First-principles data

With RPBE//rev-vdW-DF2, we obtain for the reaction Ti(CH3CH(CH3)O)2* + H* → Ti(CH3CH(CH3)O)* + CH3CH(CH3)OH* on Si-terminated C49-TiSi2(021) (axes a < c < b) (remark: the surface itself rearranges; only an estimate, as no saddle converged) an activation barrier with respect to the separately adsorbed reactants of 1.11 eV.

With LAK on r²SCAN geometries, we obtain for an O atom (bonded to 1 In and 2 Ga; 3.35 Å from the defect) at an O vacancy holding one H (charge -1; as H on metal; the missing O was bonded to 2 In and 1 Zn; nearest metals Zn at 1.7 Å, In at 1.7 Å, In at 2.3 Å, Zn at 3.2 Å and In at 3.3 Å) in low-density a-InGaZnO4 model with ρ = 5.53 g·cm⁻³ (remark: such values missed their lab check; a learned potential made the glass; metals trap two of the electrons, and in HSE06 such forms are almost never as stable as charge +1) a C_Q (e²qQ/h) of ¹⁷O of 3.45 MHz.

With ωB97M-V//r²SCAN+rVV10, we obtain for the reaction YCl3* + PMe3(g) → YCl3(PMe3)* at a top Y atom (originally bonded to 5 O) on pristine bixbyite Y2O3(111) surface (lateral cell area of 1.94 nm²) (remark: not checked against measurements; a state may be metastable) a reaction energy of ligand uptake of -1.02 eV.

Calculations on a C atom (in C3H7Cl2Si; bonded to 2 H and 2 C) of reacted Si(nPr)Cl3 (split into C3H7Cl2Si (on O) and Cl (with no bond to the surface)) on a-Al2O3 (7.2 OH/nm²) (θ = 0.90 nm⁻²) with PBEsol ΔSCF on r²SCAN+rVV10 geometries (remark: its lab check passed, but had no case like this; one small patch, and a learned potential made the glass; the surface is metastable, as it has a lower form; other products may be lower) yield a C 1s binding energy (referenced to the vacuum level of the adsorbate-free surface, calibrated to one measured line) of 290.06 eV.

With rev-vdW-DF2//r²SCAN+rVV10, we obtain for the etch step (*O)3SiF + HCl(g) → (*O)2SiClF + *OH (HCl breaking the Si-O back bond) on a-SiO2 with 4.1 OH/nm² (site with one Si atom initially bonded to one F (1.59 Å) and three O (1.60, 1.63, 1.63 Å), 1.45 nm² surface cell) (remark: not checked against measurements; one patch of a glass that a learned potential made; one site of one small amorphous model; the reference surface relaxed to a lower form; the surface is metastable, as it has a lower form) a reactant adsorption energy before reaction (negative means binding) of -0.42 eV, an E(product) − E(separated reactants) of -0.46 eV and a product energy relative to the isolated reactants, at the most favourable site found of -1.02 eV.

With r²SCAN+rVV10//rev-vdW-DF2, we obtain for the decomposition of surface-bound CH3C(N)CH2O to surface-bound CH3C(N)CHO and hydrogen adatom on Cu(111) (remark: not checked against measurements) a ΔE of reaction with adsorbates at infinite separation of 0.20 eV.

Calculations on F on O's site in a stack of orthorhombic Hf0.5Zr0.5O2 between W(001) electrodes with 6.0 more O per nm² (interface 2, 1.9 Å from the electrode's outermost plane, site bonded to 1 Hf and 2 W, 7.5×10¹³ /cm²) with DFT-PBEsol (remark: one site in one model) yield a number of electrons transferred from the defect to the electrode (Bader) of 0.46 and a Bader charge of the F atom of -0.79 e.

Calculations on Bi-doped 3C-SiC (F-43m) with 3.12% of the C sites substituted (1.5×10²¹ cm⁻³) (without spin-orbit coupling, periodic arrangement of neutral dopant atoms, undoped bulk r2SCAN cell dimensions) with LAK on r²SCAN geometries (remark: not checked against measurements) yield an electron–dopant coupling strength (RMS matrix element × cell volume, Δk = 1.44 Å⁻¹, 0.00 eV from the CB edge) of 200 eV Å³.

Calculations on the reaction Ti(N(CH3)2)N* → Ti(N(CH3)2)* + N* on N/Ti-terminated TiN(100) with r²SCAN+rVV10//rev-vdW-DF2 (remark: the same calculation in rev-vdW-DF2 missed its lab check) yield an activation energy (E_a) relative to the adsorbed reactant state of 3.39 eV.

With LAK on r²SCAN geometries, we obtain for a Zn atom (bonded to 4 O; to 5 O without the defect; 2.59 Å from the defect) at an O vacancy (charge +2; the missing O was bonded to 3 In and 1 Zn; nearest metals In at 2.4 Å, In at 2.6 Å, Zn at 2.6 Å, In at 2.7 Å and In at 3.3 Å) in amorphous oxide with a metal composition of In:Ga:Zn = 4:1:1 (remark: such values missed their lab check; a learned potential made the glass) an electric quadrupole interaction constant C_Q(⁶⁷Zn) of 39.2 MHz.

Calculations on Sn-substituted InGaZnO4 (R3m, 11.1% of the Ga sublattice, 1.4×10²¹ cm⁻³) (crystalline, separate Ga and Zn layers, periodic dopants (q = 0), undoped r2SCAN cell, w/o SOC) with LAK on r²SCAN geometries (remark: not checked against measurements) yield an E_F relative to the CB edge (undoped host, rigid bands, equal number of added electrons) of 1.309 eV and a density of states at E_F with the host bands unperturbed and E_F shifted to give the same electron concentration of 2.1e+21 per eV per cm³.

Calculations on the coherent twin boundary on (111) in BN (space group F-43m, no. 216) (rotation twin, +2% biaxial in-plane strain (tension positive)) with LDA on r²SCAN geometries yield a −eΔφ across the fault, going toward the cation face (φ = electrostatic potential) of 0.050 eV.

With a collision-limit estimate on ωB97M(2)//PBE0-D3(BJ), we obtain for the gas-phase reaction TiCl4(SMe2) → TiCl4 + Me2S (remark: not checked against measurements; at the collision or kT/h limit) an upper-bound log10 k(p→∞) at 300 °C, with k in s⁻¹ of 13.1.

With r²SCAN+rVV10//rev-vdW-DF2, we obtain for HCO* on Rh(211) (remark: the same calculation in rev-vdW-DF2 missed its lab check; the slab's lower magnetic state isn't used) a formation energy relative to CH4(g), H2O(g) and H2(g) of 0.96 eV.

Calculations on H_i near the SiO2/4H-SiC(1-100) interface (0.1 Å into the 4H-SiC from interface 1, bonded to 1 O at charge +1, bonded to 1 O at charge -1, Fermi level at the VBM of 4H-SiC, against H2 molecules) with DFT-r2SCAN (remark: one site in one model; not checked against measurements) yield an E_form(q = 0) of 0.86 eV.

With DFT-r2SCAN, we obtain for an O atom (bonded to 3 Ga at 1.88 to 2.02 Å) in amorphous In-Ga-Zn oxide (In:Ga:Zn = 1:4:1) (defect-free, quenched sample 1) (remark: such values missed their lab check; a learned potential made the glass) a C_Q (e²qQ/h) of ¹⁷O of 4.50 MHz and an EFG tensor asymmetry of 0.46.